Simulation summary

1. orthorhombic Ta3W6NbNi2 in No. 71: HSE06 energy of formation 0.1 eV/atom
2. trigonal Cd5MgS5Se in No. 156: r2SCAN density 4.476 g/cm³, mean distance to the nearest neighbour 2.533 Å, lattice constant a 4.174 Å, lattice constant c 20.31 Å, mean distance from the Mg site to its 4 nearest neighbours 2.530 Å
3. Be2Cd2ZnTe5 in R3m: PET-OMat-S+D3(BJ) (machine-learned potential) (remark: without LO-TO splitting) top optical phonon 487 cm-1
4. cubic RhNiCu2 in No. 225: WC net moment 0.3 μB/atom
5. Sn2Si7C in R3m: MACE-MPA-0 (machine-learned potential) (remark: without LO-TO splitting) top optical phonon 561 cm-1
6. cubic MgZnY4O8 in No. 216: LDA (remark: doubtful: it includes the strain energy of another functional's geometry) energy of formation -3.3 eV/atom
7. CrB-type vanadium monoboride, under biaxial strain of +2.4% in the (100) plane, other dimensions fixed: r2SCAN (remark: without LO-TO splitting) top optical phonon 722 cm-1
8. monoclinic Y4PSbBi2 in No. 10: r2SCAN+D3(BJ) density of states within about 0.4 eV of the Fermi level 0.150 states/eV per atom
9. tetragonal CoCuAl in No. 107, -2.4% [110] uniaxial strain: LDA theoretical band gap 0.0 eV
10. monoclinic silver diphosphide in No. 14: HSE06 theoretical smallest direct gap 1.358 eV
11. trigonal YAlN2 in No. 156: PET-OMAD-S (machine-learned potential) shear modulus (Hill average) 27.01 GPa, Young's modulus (Hill average) 75.62 GPa, elastic constant C11 177.8 GPa, elastic constant C12 82.73 GPa, elastic constant C13 103.6 GPa, elastic constant C33 202.7 GPa
12. trigonal Ba2CaSb2 in No. 164: PBEsol (remark: without LO-TO splitting) top optical phonon 130 cm-1
13. rhombohedral MgGa2HfO6 in No. 146: MACE-MPA-0 (machine-learned potential) energy of formation -2.6 eV/atom
14. tetragonal YHfZn2 in No. 123: HSE06 (remark: doubtful: it includes the strain energy of another functional's geometry) energy of formation -0.3 eV/atom
15. HfSc3Ta4Ga4 in I4mm, -3% uniaxial strain along [100]: r2SCAN lowest optical phonon at the zone centre (negative if imaginary) 51.12 cm⁻¹
16. rhombohedral Si3Ge3N8 in No. 166, keeping the Zr3Si3N8 lattice: MACE-MPA-0 (machine-learned potential) (remark: without LO-TO splitting) top optical phonon 687 cm-1
17. tetragonal antimony oxybromide in No. 129: PBEsol+U volume 20 Å³/atom
18. orthorhombic Hf2CrN3 in No. 71, +1.5% biaxial strain parallel to (001): r2SCAN longest distance from Cr to its first shell of neighbours 2.274 Å, strain normal to the (001) plane -0.982 %
19. Mg3Zn2Se5 in I-4m2, +1% uniaxial strain along [110]: LDA+U volume 24 Å³/atom
20. trigonal RbNaZn2Sb2 in No. 164: PBE0 theoretical smallest direct gap 2.032 eV
21. monoclinic TaMoGe2Si2 in No. 12: SOGGA volume 14 Å³/atom
22. AuZn5 in P-62m, -1.5% biaxial strain in the (0001) plane, other dimensions held: HSE06 lowest optical phonon at the zone centre (negative if imaginary) 90.59 cm⁻¹
23. orthorhombic Zr2Zn3Si in No. 25: PBEsol energy of formation -0.5 eV/atom
24. PtAl4 in R-3m: HSE06 density of states within about 0.2 eV of the Fermi level 0.296 states/eV per atom
25. tetragonal Ta3W2V in No. 123: PBEsol lowest optical phonon at the zone centre (negative if imaginary) 65.25 cm⁻¹, resistivity from phonons at 300 K (in the basal plane) 10.37 μΩ cm, resistivity from phonons at 300 K (along c) 13.95 μΩ cm, electron-phonon coupling constant λ 0.566, electrons' mean free path at 300 K 5.970 nm
26. YLuV2O8 in I-4: HSE06 bulk modulus 157 GPa
27. antiperovskite Sc3InN: r2SCAN (remark: without LO-TO splitting) top optical phonon 476 cm-1
28. triclinic ZnHgIn2F10 in No. 2: r2SCAN (remark: doubtful) hole mass (harmonic mean over directions) 3.296 m_e
29. orthorhombic HfIrPtAu in No. 47: PET-OMat-S (machine-learned potential) (remark: without LO-TO splitting) top optical phonon 163 cm-1
30. Mg3Hg2ZnS6 in P3m1: LDA hole mass (harmonic mean over directions) 0.328 m_e
31. rhombohedral CsCu2BiCl6 in No. 148, under an applied pressure of 1.5 GPa: r2SCAN volume 31 Å³/atom
32. tetragonal RuZn2 in No. 123: PBEsol theoretical band gap 0.0 eV